Within r2SCAN+rVV10, polar orthorhombic (Pca21) Hf0.5Zr0.5O2 with Ti on 12.5% of the cation sites ((001) epitaxial film, +2% biaxial strain, alloy modeled by one Hf14Zr14Ti4O64 SQS) is found to have a mean Born effective charge of Ti of 5.37 e, a mean Born effective charge of Hf of 5.32 e, a mean Born effective charge of Zr of 5.36 e and a mean Born effective charge of O of -2.67 e.
Within r2SCAN+rVV10, ZrO2 with the monoclinic P21/c structure and 6.25% cationic substitution by Ti (in-plane cell vectors of the polar phase's (111) plane scaled by +1% biaxial strain, own orientation of lowest energy, one special quasi-random Zr30Ti2O64 cell) is found to have a mean Born effective charge of Ti of 5.23 e, a mean Born effective charge of Zr of 5.35 e and a mean Born effective charge of O of -2.67 e.
Within r2SCAN+rVV10, polar orthorhombic (Pca21) HfO2 with Ti on 6.25% of the cation sites ((001) film at -3% biaxial strain, one quasi-random Hf30Ti2O64 cell) is found to have a mean Born effective charge of Ti of 5.16 e, a mean Born effective charge of Hf of 5.24 e and a mean Born effective charge of O of -2.62 e.
Hf0.5Zr0.5O2 with the monoclinic P21/c structure and 6.25% cationic substitution by Ti (in-plane cell vectors of the polar phase's (111) plane scaled by +3% biaxial strain, own orientation of lowest energy, one special quasi-random Hf15Zr15Ti2O64 cell) was studied in r2SCAN+rVV10, where its mean Born effective charge of Ti equals 5.15 e, its mean Born effective charge of Hf equals 5.23 e, its mean Born effective charge of Zr equals 5.29 e and its mean Born effective charge of O equals -2.63 e.
polar orthorhombic (Pca21) Hf0.5Zr0.5O2 with Ti on 3.12% of the cation sites (stress-free, one quasi-random Zr16Hf15TiO64 cell) was studied in r2SCAN+rVV10, where its mean Born effective charge of Ti equals 5.21 e, its mean Born effective charge of Hf equals 5.27 e, its mean Born effective charge of Zr equals 5.34 e and its mean Born effective charge of O equals -2.65 e.
ZrO2 with the monoclinic P21/c structure and 12.5% cationic substitution by Ti (fully relaxed, single Zr28Ti4O64 SQS) was studied in r2SCAN+rVV10, where its mean Born effective charge of Ti equals 5.20 e, its mean Born effective charge of Zr equals 5.35 e and its mean Born effective charge of O equals -2.66 e.
polar orthorhombic (Pca21) ZrO2 with Ti on 12.5% of the cation sites ((111) film at -2% biaxial strain, one quasi-random Zr28Ti4O64 cell) was studied in r2SCAN+rVV10, where its mean Born effective charge of Ti equals 5.27 e, its mean Born effective charge of Zr equals 5.42 e and its mean Born effective charge of O equals -2.70 e.
titanium-doped tetragonal-phase Hf0.5Zr0.5O2 (P42/nmc), doping level 18.8% of cation sites (fully relaxed, single Hf13Zr13Ti6O64 SQS) was studied in r2SCAN+rVV10 (remark: the tetragonal cell is distorted, and is tetragonal only on average; the cell is held, and may deform if free), where its mean Born effective charge of Ti equals 5.31 e, its mean Born effective charge of Hf equals 5.34 e, its mean Born effective charge of Zr equals 5.39 e and its mean Born effective charge of O equals -2.68 e.
HfO2 with the monoclinic P21/c structure and 12.5% cationic substitution by Ti (in-plane cell vectors of the polar phase's (001) plane scaled by -2% biaxial strain, own orientation of lowest energy, one special quasi-random Hf28Ti4O64 cell) was studied in r2SCAN+rVV10, where its mean Born effective charge of Ti equals 5.15 e, its mean Born effective charge of Hf equals 5.20 e and its mean Born effective charge of O equals -2.60 e.
Within r2SCAN+rVV10, polar orthorhombic (Pca21) Hf0.5Zr0.5O2 with Ti on 12.5% of the cation sites (fully relaxed, single Hf14Zr14Ti4O64 SQS) is found to have a mean Born effective charge of Ti of 5.28 e, a mean Born effective charge of Hf of 5.31 e, a mean Born effective charge of Zr of 5.37 e and a mean Born effective charge of O of -2.67 e.
titanium-doped tetragonal-phase HfO2 (P42/nmc), doping level 9.38% of cation sites (fully relaxed, single Hf29Ti3O64 SQS) was studied in r2SCAN+rVV10 (remark: the tetragonal cell is distorted, and is tetragonal only on average; the cell is held, and may deform if free), where its mean Born effective charge of Ti equals 5.03 e, its mean Born effective charge of Hf equals 5.29 e and its mean Born effective charge of O equals -2.63 e.